DFT results

BeSe (beryllium selenide) (F-43m, cubic), (110) cleavage, cut between atomic planes 1.83 Å apart, with Be and Se outermost on both sides
functional: r²SCAN
unrelaxed separation energy at an opening displacement of 0.15 Å: 0.070 J/m2
unrelaxed separation energy at an opening displacement of 0.3 Å: 0.239 J/m2
unrelaxed separation energy at an opening displacement of 0.45 Å: 0.456 J/m2
unrelaxed separation energy at an opening displacement of 0.54 Å: 0.595 J/m2
unrelaxed separation energy at an opening displacement of 0.6 Å: 0.688 J/m2
unrelaxed separation energy at an opening displacement of 0.8 Å: 0.985 J/m2

BaTiO3 (barium metatitanate) (P4mm, tetragonal), (001) cleavage, tetragonal perovskite structure, cut between atomic planes 1.97 Å apart, with O outermost on one side and Ba on the other
functional: r²SCAN
remark: in r2SCAN the structure is unstable, or nearly so, even before it's strained
unrelaxed separation energy at an opening displacement of 0.15 Å: 0.060 J/m2
unrelaxed separation energy at an opening displacement of 0.3 Å: 0.201 J/m2
unrelaxed separation energy at an opening displacement of 0.45 Å: 0.383 J/m2
unrelaxed separation energy at an opening displacement of 0.6 Å: 0.581 J/m2
unrelaxed separation energy at an opening displacement of 0.8 Å: 0.846 J/m2
unrelaxed separation energy at an opening displacement of 1.05 Å: 1.155 J/m2

BAs (boron monoarsenide) (F-43m, cubic), (110) cleavage, cut between atomic planes 1.69 Å apart, with B and As outermost on both sides
functional: r²SCAN
unrelaxed separation energy at an opening displacement of 1.4 Å: 3.915 J/m2
unrelaxed separation energy at an opening displacement of 1.9 Å: 4.551 J/m2
unrelaxed separation energy at an opening displacement of 2.6 Å: 4.855 J/m2
unrelaxed separation energy at an opening displacement of 3.6 Å: 4.955 J/m2
unrelaxed W_sep at large separation: 4.971 J/m2

Cu (Fm-3m), cleavage through a sheet of Li on Cu sites in the (100) plane, 3.92 Li per nm² or 1 per 4 primitive cells of the plane, neutral cell, cut between atomic planes 1.79 Å apart
functional: r²SCAN
unrelaxed separation energy at an opening displacement of 0.25 Å: 0.218 J/m2
unrelaxed separation energy at an opening displacement of 0.45 Å: 0.579 J/m2
unrelaxed separation energy at an opening displacement of 0.6 Å: 0.888 J/m2
unrelaxed separation energy at an opening displacement of 0.65 Å: 0.992 J/m2
unrelaxed separation energy at an opening displacement of 0.9 Å: 1.489 J/m2
unrelaxed separation energy at an opening displacement of 1.4 Å: 2.254 J/m2